Simulation summary

r2SCAN run on Hf2Si (I4/mcm), after r2SCAN structural relaxation finished: ρλ along the a axis at constant λ = 31.6 ×10⁻¹⁶ Ω m², (ρ₀λ)_c, constant mean free path = 11.9 ×10⁻¹⁶ Ω m², ratio λ/⟨σ⟩ of mean free path to direction-averaged conductivity (constant λ) = 20.4 ×10⁻¹⁶ Ω m²
LAK run on Ti2Ni2In (P42/mnm), after r2SCAN structural relaxation finished: ρλ along the a axis at constant λ = 28.2 ×10⁻¹⁶ Ω m², (ρ₀λ)_c, constant mean free path = 8.66 ×10⁻¹⁶ Ω m², ratio λ/⟨σ⟩ of mean free path to direction-averaged conductivity (constant λ) = 16.1 ×10⁻¹⁶ Ω m²
LAK run on NbS3-HP, r²SCAN geometry, b < a < c setting (remark: without dispersion, so weakly bound layers or chains may lie too far apart) finished: ratio λ/⟨σ⟩ of mean free path to direction-averaged conductivity (constant λ) = 67.1 ×10⁻¹⁶ Ω m²
HSE06 run on Y3Cu4Ge4 (Immm), relaxed using the r2SCAN functional, a the shortest axis and c the longest finished: ρλ along the a axis at constant λ = 21.8 ×10⁻¹⁶ Ω m², ρλ along the b axis at constant λ = 32.9 ×10⁻¹⁶ Ω m², (ρ₀λ)_c, constant mean free path = 45.0 ×10⁻¹⁶ Ω m², ratio λ/⟨σ⟩ of mean free path to direction-averaged conductivity (constant λ) = 30.5 ×10⁻¹⁶ Ω m²